crystal, symmetry, case, method, electronic part of the relative permittivity after widening the bandgap to that of HSE06, static dielectric constant with the band gap corrected to the HSE06 value
Cd₃AsI₃, Pm, carriers: electrons, "PBEsol, with the gap widened to HSE06's", 5.3, 8.8